At the DFT (PBEsol) level, the (100) facet of Na2MgCl4 (Pbam, orthorhombic) (10.3-Å-thick slab) shows an average nearest-neighbor distance ⟨d_NN⟩ of 2.543 Å, a slab thickness d between the centres of the outermost atoms of 9.963 Å and a shortest interatomic contact of 2.385 Å.
According to PBE+D3(BJ), a 2D slab of vanadium disulfide (R-3m, rhombohedral) (3 layers thick) has an average nearest-neighbor distance ⟨d_NN⟩ of 2.332 Å, a thickness d from the bottommost to the topmost atom of 14.64 Å and an average interlayer spacing of 5.837 Å.